Simulation summary

When lead cadmium telluride (Pb3CdTe4) (space group Imma, orthorhombic) is calculated with PET-OMat-S (machine-learned potential), the volume is 33.9 Å³ per atom.
We ran PET-OMAD-S+D3(BJ) (machine-learned potential) on aluminum yttrium oxide (AlYO3) (space group P3m1, trigonal) (pressure: 6 GPa) (remark: without LO-TO splitting) and found that its highest zone-center phonon frequency is 718 cm⁻¹.
When C1 Nb3 O3 Ta1 (space group R3m, rhombohedral) is calculated with MACE-MPA-0 (machine-learned potential), the formation energy is -1.42 eV per atom.
When Co3Sn3Si (space group Cm) (-1% biaxial strain in the (001) plane) is calculated with DFT (PBEsol), the calculated band gap is 0.00 eV.
We ran DFT-LDA on tungsten zirconium selenide (WZrSe4) (space group P-6m2, hexagonal) (remark: doubtful) and found that its density of states within about 0.2 eV of the Fermi level is 0.218 states/eV per atom.
When zinc-blende GaN (space group F-43m) (at 2 GPa) is calculated with GW (G0W0 from PBE), the calculated smallest direct gap is 2.832 eV. In the lab, GaN (cubic, F-43m) at ambient pressure shows a band gap of 3.3 eV.
When potassium lanthanum silicide (KLaSi4) (space group Pmmm, orthorhombic) (+2% (100) biaxial strain) is calculated with RPBE+D3, the density of states within about 0.2 eV of the Fermi level is 0.426 states/eV per atom.
When Mo2SSe2Te (space group Cm) (at 2 GPa) is calculated with PBE+D3(BJ), the lattice constant a is 25.79 Å, the lattice constant b is 3.274 Å, the lattice constant c is 5.664 Å, the density is 7.254 g/cm³, the mean distance to the nearest neighbour is 2.512 Å and the shortest distance from Mo to its first shell of neighbours is 2.411 Å.
When SnHf2SiO8 (space group Immm) is calculated with DFT (PBEsol), the mean electron effective mass is 0.39 electron masses.
We ran DFT (PBEsol) on indium gallium phosphide (In2GaP3) (space group Imm2, orthorhombic) (-1.6% uniaxial strain parallel to [001]) (remark: without LO-TO splitting) and found that its highest zone-center phonon frequency is 362 cm⁻¹.
When the Fe-Pt-Cu compound FePt2Cu (space group Pmmm, orthorhombic) (-1% uniaxial strain parallel to [010]) is calculated with CHGNet 0.3.0 (machine-learned potential), the energy relative to the unstrained cell is 0.134 meV/atom and the uniaxial stress, positive in tension is -0.344 GPa.
We ran MACE-MPA-0 (machine-learned potential) on GaGeSiO6 (space group P2) (-1.5% biaxial strain in the (010) plane) and found that its volume is 16.5 Å³ per atom.
We ran DFT (PBE) on the Gd-La-Ni compound GdLaNi4 (space group F-43m, cubic) and found that its net magnetic moment is 1.18 μB per atom.
When O8 Te3 Zn2 (space group C2/c, monoclinic) is calculated with DFT (PBEsol) (remark: doubtful), the hole mass (harmonic mean over directions) is 4.460 m_e.
We ran MACE-MPA-0 (machine-learned potential) on the Ir-Cu compound IrCu3 (space group Pmm2, orthorhombic) (remark: without LO-TO splitting) and found that its highest zone-center phonon frequency is 223 cm⁻¹.
We ran DFT-LDA on K2GaBO4 (space group F-43m) (at 5 GPa) and found that its volume is 13.0 Å³ per atom.
When lithium tin molybdenum oxide (Li2SnMoO6) (space group R3, rhombohedral) is calculated with DFT (PBE) (remark: doubtful: it includes the strain energy of another functional's geometry), the formation energy is -1.86 eV per atom.
When cubic SrTiO3 (space group Pm-3m) (+0.5% biaxial strain in the (001) plane) is calculated with DFT (PBE), the energy relative to the unstrained cell is 0.552 meV/atom and the mean in-plane stress, positive in tension is 1.701 GPa.
When GaAlB2N4 (space group P3m1) is calculated with PBE+D3(BJ), the volume is 10.2 Å³ per atom.
When PbGe2WO8 (space group Cmm2) is calculated with DFT (PBEsol), the density is 7.996 g/cm³, the mean distance to the nearest neighbour is 1.945 Å, the lattice constant a is 6.438 Å, the lattice constant b is 6.730 Å, the lattice constant c is 6.369 Å and the mean distance from the Pb site to its 6 nearest neighbours is 2.254 Å.
When the Ca-Mg compound CaMg2 (space group P63/mmc, hexagonal) is calculated with DFT (PBEsol), the bulk modulus is 31 GPa. Experimentally, it has a bulk modulus of 28.9 GPa.
We ran GFN1-xTB (tight binding) on ordered Ga1.5Al0.5O3 (space group Cm, monoclinic) (+0.75% [100]/[010] shear strain) and found that its energy relative to the unstrained cell is 0.149 meV/atom and its shear stress is 0.583 GPa.
When Pb6 S5 Se1 (space group C2/m, monoclinic) (pressure: 2 GPa) is calculated with DFT (PBE), the calculated smallest direct gap is 0.307 eV.
We ran PBE0 on Al1 In1 P1 Sb1 (space group R3m, rhombohedral) (-1% uniaxial strain parallel to [11-20]) and found that its calculated smallest direct gap is 1.206 eV.
When ordered GaSe0.5S0.5 (space group P-6m2, hexagonal) is calculated with DFT-LDA, the formation energy is -0.65 eV per atom.
We ran DFT-LDA on scandium yttrium nitride (Sc2YN3) (space group P-3m1, trigonal) (+0.5% (0001) biaxial strain) and found that its calculated band gap is 0.00 eV.
We ran DFT (PBEsol) on trigonal Mg3As2 (+1% (10-10) biaxial strain) (remark: doubtful: the k-points may have missed a band edge, or a crossing of bands) and found that its mean electron effective mass is 0.26 electron masses.
We ran DFT (PBE) on an isolated sheet of Mo1 Se1 Te1 (isotropic in-plane strain of +3.6%) and found that its electron affinity is 4.31 eV.
When Hf1 O8 Si2 Zr1 (space group I-4m2, tetragonal) (+1.6% (001) biaxial strain) is calculated with DFT (PBE), the strain normal to the (001) plane is -0.944 %.
When scandium niobium oxide (ScNbO4) (space group P-4m2, tetragonal) is calculated with DFT (PBEsol) (remark: doubtful), the mean electron effective mass is 0.60 electron masses.
We ran r2SCAN meta-GGA on barium strontium niobium oxide (BaSr2Nb3O9) (space group P4/mmm, tetragonal) (+0.8% (110) biaxial strain) and found that its strain normal to the (110) plane is -0.672 %.
When double perovskite Ba2ScNbO6 (space group Fm-3m, cubic) is calculated with MACE-MPA-0 (machine-learned potential), the volume is 14.4 Å³ per atom.